Within LDA, perovskite SrSnO3 ((111) film at 0% biaxial strain, space group Pnma, pseudocubic axes a ≤ b ≤ c, single domain at 0 K and fixed strain) (remark: not checked against measurements) is found to have a secant permittivity along the film normal between ±1 MV/cm of 16.6, an out-of-plane induced polarization at 1 MV/cm of 1.38 μC cm⁻² and a dielectric energy storage density under a field of 1 MV/cm perpendicular to the film of 0.69 J/cm³. rutile TiO2 ((001) film strained 25% of the way to the lattice of WO2, space group I-4, the ideal rutile cell's axes a ≤ b, single domain at 0 K and fixed strain) was studied in LDA (remark: the same calculation in r2SCAN+rVV10 missed its lab check; its symmetry isn't settled; undoped rutile TiO2 comes out much too soft), where its secant permittivity along the film normal between ±1 MV/cm equals 375, its out-of-plane induced polarization at 1 MV/cm equals 33.09 μC cm⁻² and its dielectric energy storage density under a field of 1 MV/cm perpendicular to the film equals 12.96 J/cm³. Within LDA, rutile-structured TiO₂ with 2 yttrium substituted for titanium and 1 missing oxygen atom per 8 formula units (most stable configuration found, (110)-oriented film coherently strained on IrO₂, P1 symmetry, axes of the ideal rutile cell with a ≤ b, monodomain, 0 K, fixed strain) (remark: the same calculation in r2SCAN+rVV10 missed its lab check; the rutile cell is partly reconstructed; functionals disagree on how polar it is; for one orientation of the dopants; the cell is polar, so this may be a frozen ferroelectric's response; undoped rutile TiO2 comes out much too soft) is found to have a secant permittivity along the film normal between ±1 MV/cm of 17.1, an out-of-plane induced polarization at 1 MV/cm of 1.42 μC cm⁻² and a dielectric energy storage density under a field of 1 MV/cm perpendicular to the film of 0.71 J/cm³. Ba-substituted perovskite SrTiO₃ (1 Ba on Sr sites per 4 formula units) ((001) film at +3% biaxial strain, space group Pm, pseudocubic axes a ≤ b, single domain at 0 K and fixed strain) was studied in LDA (remark: the same calculation in r2SCAN+rVV10 missed its lab check; for one orientation of the dopants; the cell is polar, so this may be a frozen ferroelectric's response; omits the quantum motion that keeps real SrTiO3 non-polar), where its secant permittivity along the film normal between ±1 MV/cm equals 60.3, its out-of-plane induced polarization at 1 MV/cm equals 5.25 μC cm⁻² and its dielectric energy storage density under a field of 1 MV/cm perpendicular to the film equals 2.60 J/cm³.